Computed values

gallium aluminum nitride (GaAl<sub>7</sub>N<sub>8</sub>) (Cm), Er atom occupying a Ga lattice site (Er<sub>Ga</sub>), ordered phase of the alloy by r2SCAN meta-GGA -> shortest Er–N separation, defect charge +1 2.12 Å, magnitude of the Er displacement from its lattice site for defect charge +1 0.16 Å, shortest Er–N separation, defect charge 0 2.14 Å, magnitude of the Er displacement from its lattice site for defect charge 0 0.05 Å
monoclinic ordered In₀.₁₂₅Al₀.₈₇₅N (Cm), erbium substituting for indium, ordered phase of the alloy by r2SCAN meta-GGA -> shortest Er–N separation, defect charge +1 2.11 Å, magnitude of the Er displacement from its lattice site for defect charge +1 0.14 Å, shortest Er–N separation, defect charge 0 2.12 Å, magnitude of the Er displacement from its lattice site for defect charge 0 0.04 Å